Simulation summary

| compound | space group | system | functional | remark | result |
|---|---|---|---|---|---|
| chalcopyrite ZnSiN2 | - | at 2.5 GPa | r²SCAN | - | lattice constant a 4.427 Å; lattice constant c 8.270 Å; density 4.977 g/cm³; mean distance to the nearest neighbour 1.814 Å; shortest distance from N to its first shell of neighbours 1.741 Å; longest distance from N to its first shell of neighbours 1.741 Å |
| ordered Ga0.4Al0.6As | #8 | -0.8% uniaxial strain along [100] | HSE | - | lowest optical phonon at the zone centre (negative if imaginary) 75.76 cm⁻¹ |
| YMg2Si2 | #12 | - | LDA (VWN) | - | density of states within about 0.2 eV of the Fermi level 0.402 states/eV per atom |
| K2PbGeBr6 | #146 | - | DD-RSH-CAM | - | calculated smallest direct gap 3.750 eV |
| SrRh2As2 | I4/mmm | - | AM05 | - | density of states within about 0.2 eV of the Fermi level 0.619 states/eV per atom |
| K2Li4AsSb | Pmm2 | - | HSE | - | lowest optical phonon at the zone centre (negative if imaginary) 64.35 cm⁻¹ |
| LaLiO2 | #194 | - | GGA-PBEsol | - | energy of formation -2.75 eV/atom |
| IrNiSi | #131 | - | GGA-PBEsol | - | energy of formation -0.52 eV/atom |
| CuAgCdSiSe2Te2 | #1 | - | mBJ | - | mean electron mass 0.16 m_e |
| BaMgAl3 | I-4m2 | -1% uniaxial strain along [100] | GGA-PBEsol | - | lowest optical phonon at the zone centre (negative if imaginary) 108.2 cm⁻¹ |
| TaNbRu4Pt2 | #139 | - | optPBE-vdW | - | energy of formation -0.43 eV/atom |
| CsTlTe | #156 | - | SevenNet-0 (machine-learned potential) | doubtful: it relaxed to a cell whose proportions differ from the given one's by over 8% | shear modulus (Hill average) 3.39 GPa; Young's modulus (Hill average) 9.35 GPa; elastic constant C11 15.25 GPa; elastic constant C12 9.69 GPa; elastic constant C13 12.38 GPa; elastic constant C33 19.59 GPa |
| LaMgZn2 | #38 | - | r²SCAN+SOC | - | volume 23.5 Å³/atom |
| Ga2Te2S | #9 | - | WC | - | mean electron mass 0.40 m_e |
| RuSi | #129 | - | r²SCAN | - | density of states within about 0.2 eV of the Fermi level 0.467 states/eV per atom; mean Fermi velocity 3.782 10⁵ m/s; shear modulus (Hill average) 85.53 GPa; Young's modulus (Hill average) 226.5 GPa; elastic constant C11 295.5 GPa; elastic constant C12 231.5 GPa |
| Y3NiLi2Al3 | #189 | - | MACE-MPA-0 (machine-learned potential) | without LO-TO splitting | top optical phonon 356 cm-1 |
| Sr2PdZn | #160 | - | r²SCAN | - | volume 33.4 Å³/atom |
| TiSiO4 | I-4 | +2% biaxial strain in the (001) plane, other dimensions held | HSE | - | calculated smallest direct gap 5.802 eV |
| Fe2Mn5CoAl4 | #107 | - | r²SCAN | - | energy of formation -0.21 eV/atom |
| Cs3AuCl2 | #139 | - | r²SCAN+rVV10 | - | mean electron mass 0.45 m_e |
| SrRh2Zn | #166 | - | optPBE-vdW | - | bulk modulus 72 GPa |
| Al2S2Te | #109 | - | GGA-PBEsol | - | bulk modulus 28 GPa |
| Ni3Sn | P63/mmc | +0.8% biaxial strain in the (0001) plane | HSE | - | lowest optical phonon at the zone centre (negative if imaginary) 97.17 cm⁻¹ |
| MgPbSn2Te4 | #10 | - | r²SCAN | - | lattice constant a 7.718 Å; lattice constant b 4.478 Å; lattice constant c 7.771 Å; density 6.419 g/cm³; mean distance to the nearest neighbour 3.114 Å; β of the conventional cell 109.4 ° |